Calculated properties

compound; system; experiment; functional; result
Cu; -; plasma energy = 8.9 eV; DFT-r2SCAN; "density of states within about 0.2 eV of the Fermi level 0.285 states/eV per atom; mean Fermi velocity 11.42 10⁵ m/s; Drude plasma energy (mean over directions) 9.274 eV; resistivity times mean free path, ρλ (mean over directions) 6.563 10⁻¹⁶ Ω m²"
zinc-blende Si₀.₅Ge₀.₅; pressure: 2 GPa; -; DFT-PBEsol; mean electron effective mass 0.26 electron masses